Calculated properties

Ba2PdGe (#160) by HSE06 -> calculated band gap 0.00 eV